When the gas-phase reaction Nb(iPr)F4 → NbF4 + iPr is calculated with a collision-limit estimate on ωB97M-V//PBE0-D3(BJ) (remark: not checked against measurements), the log10 of the upper limit to the high-pressure-limit rate constant (s⁻¹) at 200 °C is -2.8, the log10 of the upper limit to the high-pressure-limit rate constant (s⁻¹) at 300 °C is 1.1 and the log10 of the upper limit to the high-pressure-limit rate constant (s⁻¹) at 400 °C is 3.8.

We ran scalar-relativistic LDA on an isolated pair of neutral Na and Ge atoms (lowest electronic state found, classical scattering by the repulsive part of the potential, by centre-of-mass energy) (remark: not checked against measurements) and found that its diffusion cross section at 100 eV is 2.83 Å², its diffusion cross section at 300 eV is 1.69 Å², its diffusion cross section at 1000 eV is 0.812 Å² and its diffusion cross section at 3000 eV is 0.371 Å².

When an O atom (bonded to 2 In and 1 Ga at 1.94 to 2.07 Å) in a-InGaZnO (In:Ga:Zn = 3:2:1) (defect-free quenched configuration #2) is calculated with HSE06 on r2SCAN geometries (remark: such values missed their lab check; a learned potential made the glass), the ¹⁷O quadrupole coupling constant (C_Q) is 6.08 MHz.

When Si3Ge (P-4m2) with In on 4.17% of the Si sites (1.5×10²¹ cm⁻³) (ordered alloy, periodic array of neutral dopants, site beside 2 Si and 2 Ge, at the undoped r2SCAN lattice, site symmetry mm2, no spin-orbit coupling) is calculated with TASK on r2SCAN geometries (remark: not checked against measurements; another form is close in energy, and other methods may prefer it), the EV − EF (undoped host with the same number of holes in jellium) is 0.478 eV.

We ran DFT (r2SCAN) on a stack of C11b MoSi2(110) (bottom), 11 atomic layers of N-terminated rocksalt TiN(111) (middle) and C11b MoSi2(110) (top) (bottom-to-top order, 3:7:3 commensurate interface supercell (surface cells per layer), max. strain 0.8%, layer-to-layer twist of close-packed rows 19°, then 19°) (remark: an idealized interface) and found that its net Bader charge per unit area on the bottom MoSi2 layer is 10.7 e/nm², its Q_Bader/A of the TiN is -21.4 e/nm² and its net Bader charge per unit area on the top MoSi2 is 10.7 e/nm².

We ran DFT (r2SCAN) on an O atom (bonded to 3 Ga and 1 Zn at 1.90 to 2.02 Å) in a-InGaZnO (In:Ga:Zn = 2:2:1) (defect-free quenched configuration #3) (remark: such values missed their lab check; a learned potential made the glass) and found that its ¹⁷O quadrupole coupling constant (C_Q) is 2.18 MHz and its electric field gradient asymmetry parameter is 0.66.

When the step along [010] on the (100) surface of TiN (Fm-3m) (unreconstructed, one layer high) is calculated with RPBE on rescaled PBEsol geometries (remark: the same calculation in r2SCAN+rVV10 missed its lab check), the formation energy per unit step length extrapolated to the non-interacting step limit from terrace widths between 4.2 and 12.6 Å is 179.5 meV/Å.

We ran harmonic transition-state theory on optB88-vdW//rev-vdW-DF2 on the surface reaction Mo(CH2CHCH2)* + O* = Mo* + CH2CH(CH2)O* on the (110) facet of Mo (remark: the same calculation in rev-vdW-DF2 missed its lab check on barriers; only an estimate, as no saddle converged) and found that its log10 of the forward rate constant in s⁻¹ at 200 °C, per site at unit coverages is -8.4, its log10 of the forward rate constant in s⁻¹ at 300 °C, per site at unit coverages is -4.6, its log10 of the forward rate constant in s⁻¹ at 400 °C, per site at unit coverages is -2.0 and its log₁₀(k_−1/s⁻¹), reverse step, per site with θ = 1 for each reacting adsorbate, T = 300 °C is 11.2.

When an Al(Si) center in beta-Si3N4 (charge 0, spin 1/2, about Cs symmetry, nucleus: Si with 4 N at 1.72 to 1.74 Å, 4.31 Å from the atom with the most spin, mean of 2 alike) is calculated with r2SCAN on HSE06 geometries, the integrated spin magnetization in the atom's Voronoi volume is -0.001 electrons.

We ran DFT (r2SCAN) on an Ar(i) center in B4 ZnO and found that its Bader charge of the Ar atom in charge state 0 is -0.04 e.

We ran r2SCAN+rVV10 on a freestanding (101)-oriented tetragonal ZrO2 (P42/nmc) thin film with a thickness of 6 cation layers (indices referred to a 3.6 × 3.6 × 5.2 Å cell, clean surfaces, 1 Sr substituting for Zr and 1 O vacancy per 45 Å² surface cell, dopants in the top cation layer) (remark: not checked against measurements; the k-mesh can miss a band edge) and found that its E_vac − E_VBM at the surface closest to the dopants is 6.23 eV, its E_vac − E_VBM at the far surface is 7.02 eV, its surface electron affinity on the side of the slab closer to the dopants is 2.10 eV, its electron affinity (EA) at the face farther from the dopants is 2.89 eV and its computed band gap Eg (counting any surface states) is 4.12 eV.

When a free-standing 1.12 nm thick (111) film of RuAl (Pm-3m) (13 atomic layers, both faces Al-terminated) is calculated with DFT (r2SCAN), the density of states at the Fermi level is 0.979 states/(eV atom).

When LaPd (Cmcm) (averaged over orientations, single crystal with fully diffuse surfaces) is calculated with RPBE + a Boltzmann size-effect model (remark: not checked against measurements; its bulk resistivity comes from a calculation that missed its lab check), the ρ(295 K) of a square wire, w = h = 5 nm is 48.9 uOhm cm, the ρ(295 K) of a square wire, w = h = 10 nm is 34.5 uOhm cm, the ρ(295 K) of a square wire, w = h = 20 nm is 27.4 uOhm cm and the ρ(295 K) of a square wire, w = h = 50 nm is 23.5 uOhm cm.

We ran LAK + Boltzmann transport with a constant relaxation time on Ta3B4 (Immm) (r2SCAN structure, axes a < b < c) (remark: the same calculation in r2SCAN missed its lab check on Hall coefficients for a constant mean free path; a component's sign depends on the scattering that is assumed) and found that its weak-field ordinary Hall coefficient at 295 K with the magnetic field along the a axis is -3.15 ×10⁻¹⁰ m³/C, its ordinary low-field Hall coefficient RH for B ∥ b at 295 K (negative for electrons) is -0.350 ×10⁻¹⁰ m³/C, its low-field ordinary Hall coefficient RH at 295 K for B ∥ c is -1.74 ×10⁻¹⁰ m³/C and its ordinary RH at 295 K (low-field limit, directional average, negative if electron-like) is -1.75 ×10⁻¹⁰ m³/C.

We ran transition-state theory on rev-vdW-DF2//r2SCAN+rVV10 on dicarbonyl(methylcyclopentadienyl)(nitrosyl)molybdenum adsorbed on Cu(111) (clean surface) (0.88 nm² periodic slab model) (remark: this method missed its lab check on desorption) and found that its Arrhenius activation energy Ea,des for desorption of the intact molecule, T = 250 °C is 0.68 eV, its log10 of the first-order rate constant for molecular desorption in s⁻¹ at 150 °C is 10.1, its log10 of the first-order rate constant for molecular desorption in s⁻¹ at 250 °C is 11.7 and its log10 of the first-order rate constant for molecular desorption in s⁻¹ at 350 °C is 12.8.

When the loss of one O atom from adsorbed OOH to the Ir(111) surface, leaving OH* and O* is calculated with RPBE//rev-vdW-DF2 (remark: not checked against measurements), the reaction energy E_rxn, non-interacting separate adsorbates is -2.28 eV.

When the model's only W atom bonded to ten W and two O in the electrode in a stack of amorphous HfO2 MIM capacitor with W(110) electrodes is calculated with PBEsol on r2SCAN geometries (remark: atoms' shifts narrowly missed their lab check; one small model of the interface; the stack has a lower, rebuilt form), the W 4f binding-energy shift without final-state screening, taking the mean line inside the electrode as zero is 0.50 eV.

When WOCl3⁻ formation by electron attachment to gas-phase WOCl4 with loss of a neutral chlorine atom is calculated with r2SCAN-D4//ωB97X-D3(BJ) (remark: not checked against measurements), the 0 K thermochemical threshold energy is 0.93 eV.

We ran one-shot HSE06 on r2SCAN+rVV10 orbitals and geometries on a free-standing (101) film of 6 cation layers cut from rutile (P42/mnm) SnO2 (at -2% biaxial strain, bare) (remark: not checked against measurements; the k-mesh can miss a band edge) and found that its energy from the valence band maximum to the vacuum level (average of both surfaces) is 8.51 eV.

We ran transition-state theory on optB88-vdW//r2SCAN+rVV10 on the reaction Hf(NEtMe)4 → Hf(NEtMe)3* + NEtMe* (Hf(NEtMe)4 = tetrakis(ethylmethylamido)hafnium) at a full inhibitor layer of butylphosphonic acid (bound by BuPO3H2 → PC4H10O3* + ½ H2; 5.7 per nm²), less one molecule per cell, on bare Ru(0001) (1.57 nm² cell, gas at 10 Pa) (remark: not checked against measurements; a surface atom is drawn up, over an unknown barrier; from a constrained structure, not a true saddle; the reference layer relaxed to a lower form; with estimated vibrations) and found that its log10 k_fwd (k_fwd in s⁻¹, adsorbed reactant) at 250 °C is -51.6.

We ran r2SCAN + T-matrix and Boltzmann transport on an O(C) center in cubic diamond (C) (charge state +1, 1 unpaired electron, free-carrier scattering neglected, defect concentration 1 × 10²⁰ cm⁻³) (remark: this method missed its lab check on dopants that give free carriers; leaves out scattering by the defect's spin or reorientation) and found that its average inverse relaxation time for phonon-defect scattering at 4 THz (force-constant change ΔK only) is 0.18 ns⁻¹, its average inverse relaxation time for phonon-defect scattering at 6 THz (force-constant change ΔK only) is 1.0 ns⁻¹, its average inverse relaxation time for phonon-defect scattering at 8 THz (force-constant change ΔK only) is 3.8 ns⁻¹, its average inverse relaxation time for phonon-defect scattering at 12 THz (force-constant change ΔK only) is 33 ns⁻¹, its average inverse relaxation time for phonon-defect scattering at 16 THz (force-constant change ΔK only) is 110 ns⁻¹ and its average inverse relaxation time for phonon-defect scattering at 24 THz (force-constant change ΔK only) is 120 ns⁻¹.

We ran rev-vdW-DF2 on cyclo[CH(SiH3)CHCHCHCH] adsorbed on Si-terminated C49-TiSi2(021) (axes a < c < b) (remark: this method missed its lab check) and found that its adsorption energy, with more negative values meaning stronger binding is -1.74 eV and its formation energy (gas-phase references: SiH4, CH4, H2) is 4.26 eV.

When the ligand transfer O* + CF4 → O-CF3* + F*, which hands F to a top Hf atom (originally bonded to 6 O) on bare monoclinic HfO2(-111) (1.31 nm² cell) is calculated with r2SCAN+rVV10 (remark: not checked against measurements), the adsorption energy of the unreacted molecule (negative = exothermic) is -0.43 eV and the energy change from the separated reactants to the product is -2.22 eV.

When PF3* on Ni(111) (periodic surface cell of 0.85 square nanometres) is calculated with optB88-vdW//rev-vdW-DF2 (remark: not checked against measurements; at best metastable in rev-vdW-DF2; a forced packing, past saturation), the mean adsorption energy (per adsorbate, negative for favorable adsorption) at a surface density of 7.1 nm⁻² is -0.25 eV.

We ran r2SCAN with a full core hole on an O atom (neighbours Zn at 1.92 Å (which has 4 O), In at 2.13 Å (5 O), Ga at 2.16 Å (4 O), In at 2.21 Å (6 O); 2.45 Å from the defect) at an O vacancy (charge 0; the missing O was bonded to 2 Ga and 1 Zn; nearest metals Ga at 1.6 Å, Ga at 1.6 Å, Zn at 2.4 Å, Zn at 3.2 Å and Zn at 3.6 Å) in a-InGaZnO (In:Ga:Zn = 1:1:2) (remark: such values missed their lab check; a learned potential made the glass) and found that its O K-edge onset energy relative to that of the same atom in the defect-free cell is 0.15 eV and its centre-of-gravity shift of the O K-edge absorption spectrum with respect to the same atom in the defect-free cell is -0.20 eV.

We ran HISS on a peroxide O-O dimer (self-trapped holes, defect charge +2) in amorphous In-Zn-O (1:1 In:Zn) (average over sites at the VBM) (remark: a learned potential made the glass; not checked against measurements, and a related check on crystals missed) and found that its (2+/0) charge transition level below the CBM is 1.61 eV and its (2+/0) charge transition level above the VBM is 1.24 eV.

We ran r2SCAN+rVV10 on one Cu atom on suspended graphene containing a single C vacancy (TS for passing through the sheet) and found that its out-of-plane distance from the centre plane of the sheet is 0.00 Å, its Cu Bader charge is 0.70 e, its Hirshfeld-partitioned spin magnetization on Cu is 0.06 μB, its total magnetization is 1 μB, its closest Cu–C distance is 1.72 Å and its sheet deformation energy is 1.81 eV.

We ran ωB97M-V/SMD//B3LYP-D4 with no outer waters on the aqueous conversion of [Cu(C3H4N2)(OH)(H2O)3]⁺ (square pyramidal, doublet, ligand bound by 1 ring N, protonated at ring N) to [Cu(C3H4N2)(OH)(H2O)4]⁺ (octahedral, doublet, ligand bound by 1 ring N, protonated at ring N) (balanced by liquid water; ligand, in any protonation state: imidazole) (remark: not checked against measurements) and found that its standard Gibbs free energy change at 25 °C is 4.5 kJ mol⁻¹.

When the Sn(Si)–H(i) pair in diamond cubic Si (#227) (charge 0, spin 1/2, about C3v symmetry, nucleus: Si with 4 Si at 2.35 to 2.36 Å, 3.95 Å from the atom with the most spin, mean of 3 alike) is calculated with DD-PBE0 on HSE06 geometries (remark: this charge is never the stable one; sensitive to the k-mesh), the integrated spin magnetization in the atom's Voronoi volume is 0.024 electrons.

When the aqueous cleavage of the Si-O bond of Si(NH2)(OH)2-OSiH3 (a cluster model of silicon oxynitride) by HF2⁻ (3 further explicit waters, etchant at 1 mol/L, an alternative to the lowest path found, associative path) is calculated with r2SCAN-D4/SMD//B3LYP-D4 (remark: this method missed its lab check), the activation free energy at 25 °C (largest rise from the reactants or any earlier minimum) is 73.3 kJ mol⁻¹.

When the aqueous conversion of [Ba(NO3)(H2O)8]⁺ (bicapped square antiprismatic, singlet, ligand bound by 2 O) to [Ba(NO3)(H2O)7]⁺ (capped square antiprismatic, singlet, ligand bound by 2 O) (balanced by liquid water; ligand, in any protonation state: nitrate) is calculated with ωB97M-V/SMD//B3LYP-D4 with 12 explicit outer waters and a learned potential's vibrations (remark: not checked against measurements; unsure by about 10 kJ/mol), the standard Gibbs free energy change at 25 °C is 0.0 kJ mol⁻¹.

We ran RPBE-D3//r2SCAN+rVV10 on BuPO3H2 adsorbed on dried amorphous SiO2, with strained, exposed Si and 1.4 free OH per nm² (coverage 0.69 per nm², reacted: split into C4H10PO3 (on Si) and H (on O), 1 O-H bond opened) (remark: the same calculation in r2SCAN+rVV10 missed its lab check; one small patch, and a learned potential made the glass; the surface is metastable, as it has a lower form; other products may be lower) and found that its reactive adsorption energy relative to the gas-phase molecule (negative = exothermic) is -3.11 eV.